- intermetallic MgPd₁₅In₄ (space group P4/mmm, #123): r2SCAN meta-GGA formation energy per atom -0.47 eV/atom
- intermetallic Nb₃Fe₈Ir (space group P3m1, #156): r2SCAN meta-GGA formation energy per atom -0.07 eV/atom
- Y2IrGa8 (space group P4/mmm): r2SCAN meta-GGA formation energy per atom -0.58 eV/atom
- C9H16O3 (space group P21): r²SCAN+rVV10 formation energy per atom -0.34 eV/atom
- intermetallic AgAuSn₃ (space group C2/c, #15): r2SCAN meta-GGA formation energy per atom 0.02 eV/atom
- Ba2Pd5Sb4 (space group Fmmm): r²SCAN+rVV10 formation energy per atom -0.72 eV/atom
- manganese tin fluoride (MnSnF₄) (space group I4₁md, #109): r²SCAN+U formation energy per atom -2.58 eV/atom
- AmBi₂IO₄ (space group P4/mmm, #123): r2SCAN meta-GGA formation energy per atom -1.90 eV/atom
- ZnNiTe (space group R3m): r²SCAN+rVV10 formation energy per atom -0.28 eV/atom
- CdCr2PaO8 (space group I-4m2): r²SCAN+U formation energy per atom -2.35 eV/atom
- Ca2PbSnS4 (space group P2/m): r2SCAN meta-GGA formation energy per atom -1.46 eV/atom
- La7Pt2Te2 (space group Imm2): r2SCAN meta-GGA formation energy per atom -1.12 eV/atom
- La2Zn2Ge (space group C2/m): r2SCAN meta-GGA formation energy per atom -0.58 eV/atom
- scandium ruthenium rhodium germanide (ScRuRhGe) (space group F4̄3m, #216): r2SCAN meta-GGA formation energy per atom -0.81 eV/atom
- intermetallic Ag₂ZrIn (space group P4mm, #99): r2SCAN meta-GGA formation energy per atom -0.12 eV/atom
- cesium nickel iridium oxide (Cs₂NiIrO₆) (space group P3̄m1, #164): r²SCAN+U formation energy per atom -1.16 eV/atom